[r2SCAN+rVV10] a shorted capacitor of polar (Pca21) Hf0.5Zr0.5O2 (111) between Rh(111) electrodes, 6 cation planes thick, ordered alloy, fcc Rh strained to fit the film, abrupt single-domain model, polarization counted from cubic fluorite, with 1/2 O removed for each outermost cation at its top interface, polarized toward the top interface, at the interface that the polarization points toward (remark: not checked against measurements): 2D density of Zr(film)···Rh(electrode) close contacts = 15.5 per nm², minimum Zr(film)–Rh(electrode) interatomic distance d_min = 2.58 Å, mean separation of film Zr and electrode Rh atoms in contact across the interface = 3.00 Å